{"formula": "the gas-phase reaction Mg(dmp)2 → Mg(dmp) + dmp", "case": "dmp: 3-dimethylaminopropyl", "xc": "ωB97M(2)//PBE0-D3(BJ)", "remark": "not checked against measurements", "bond dissociation enthalpy at 298 K [kJ/mol]": 323.7}
{"formula": "the gas-phase reaction Ti(NMe2)3(NiPr2) → Ti(NMe2)3 + NiPr2", "xc": "r2SCAN-D4//PBE0-D3(BJ)", "remark": "not checked against measurements", "bond dissociation enthalpy at 298 K [kJ/mol]": 317.8}
{"formula": "gas-phase reaction RuCpEt(CO)2 → RuCpEt(CO) + CO", "xc": "ωB97M(2)//PBE0-D3(BJ)", "remark": "this method missed its lab check", "bond dissociation enthalpy at 298 K [kJ/mol]": 144.1}
{"formula": "gas-phase reaction BH3(SMe2) → BH3 + Me2S", "xc": "PBE0-D3(BJ)", "remark": "this method missed its lab check", "bond dissociation enthalpy at 298 K [kJ/mol]": 126.2, "reaction entropy at 298 K and 1 bar [J/(mol K)]": 143}
{"formula": "the gas-phase reaction WO2Me2 → WO2Me + Me", "xc": "PBE0-D3(BJ)", "bond dissociation enthalpy at 298 K [kJ/mol]": 339.6, "reaction entropy at 298 K and 1 bar [J/(mol K)]": 165}
{"formula": "gas-phase reaction Ba(dmae)2 → Ba(dmae) + dmae", "case": "dmae: 2-dimethylaminoethoxo", "xc": "PBE0-D3(BJ)", "remark": "not checked against measurements", "bond dissociation enthalpy at 298 K [kJ/mol]": 401.6, "reaction entropy at 298 K and 1 bar [J/(mol K)]": 211}
{"formula": "gas-phase reaction Hf(CF3)(NMe2)3 → Hf(NMe2)3 + CF3", "xc": "PBE0-D3(BJ)", "remark": "not checked against measurements", "bond dissociation enthalpy at 298 K [kJ/mol]": 337.5, "reaction entropy at 298 K and 1 bar [J/(mol K)]": 183}
{"formula": "gas-phase reaction RuCpEt(CO)2 → RuEt(CO)2 + Cp", "xc": "ωB97M(2)//PBE0-D3(BJ)", "remark": "not checked against measurements; far from the other functionals", "bond dissociation enthalpy at 298 K [kJ/mol]": 415.8}
{"formula": "gas-phase reaction SeH(NEt2) → SeH + NEt2", "xc": "CCSD(T)//PBE0-D3(BJ)", "remark": "not checked against measurements", "bond dissociation enthalpy at 298 K [kJ/mol]": 202.7}
{"formula": "gas-phase reaction Os(PF3)3 → Os(PF3)2 + PF3", "xc": "PBE0-D3(BJ)", "remark": "this method missed its lab check; a ground state's spin is unsure", "bond dissociation enthalpy at 298 K [kJ/mol]": 213.4, "reaction entropy at 298 K and 1 bar [J/(mol K)]": 167}
{"formula": "gas-phase reaction GeCl3(Me-amd) → GeCl3 + Me-amd", "case": "Me-amd: N,N'-dimethylacetamidinato", "xc": "ωB97M(2)//PBE0-D3(BJ)", "remark": "not checked against measurements", "bond dissociation enthalpy at 298 K [kJ/mol]": 336.2}
{"formula": "gas-phase reaction ScCp2(OtBu) → ScCp2 + OtBu", "xc": "r2SCAN-D4//PBE0-D3(BJ)", "remark": "not checked against measurements", "bond dissociation enthalpy at 298 K [kJ/mol]": 433.0}